{"formula": "cementite-type Pd3Si", "case": "r2SCAN structure, axes c < a < b", "xc": "r2SCAN + SOC", "Sharvin conductance per unit area through the (001) plane [×10¹⁵ S/m²]": 0.208, "Sharvin conductance per unit area through the (100) plane [×10¹⁵ S/m²]": 0.225, "Sharvin conductance per unit area through the (010) plane [×10¹⁵ S/m²]": 0.253, "Sharvin conductance per unit area through the (110) plane [×10¹⁵ S/m²]": 0.241, "Sharvin conductance per unit area through the (101) plane [×10¹⁵ S/m²]": 0.229, "Sharvin conductance per unit area through the (011) plane [×10¹⁵ S/m²]": 0.229}
{"formula": "ZnF2(110)", "case": "reaction Zn* + 2 F* + SiBr4(g) → Zn vacancy + ZnFBr(g) + SiFBr3(g) at a top Zn atom (originally bonded to 5 F), 1.65 nm² cell", "xc": "rev-vdW-DF2//r2SCAN+rVV10", "remark": "r2SCAN+rVV10 missed its lab check on which materials etch", "overall reaction energy per removed atom [eV]": 1.83}